Computed values

Na2Sm3O(BO3)3 in P1 by r2SCAN (remark: 4f levels left out) → calculated least direct gap 4.00 eV